formula; symmetry; method; sizes of spin moments (with spin-orbit coupling, Fe) [μB]; sizes of spin moments (with spin-orbit coupling, Ir) [μB]; sizes of spin moments (with spin-orbit coupling, Pd) [μB]; net spin moment (with spin-orbit coupling) [μB per formula unit]
Fe3IrPd12; P4/mmm; r²SCAN; 3.58; 0.79; 0.35; 15.17